First-principles data

| crystal | space group | method | formation energy [eV/atom] |
|---|---|---|---|
| Heusler Ni2NbGa | Fm-3m | rVV10 | -0.31 |
| Heusler Ru2MnGa | - | r²SCAN | -0.34 |
| orthorhombic KY(TeO3)2 | No. 62 | RPBE | -1.76 |
| CsTmZnTe3 | Cmcm | vdW-DF-cx | -1.09 |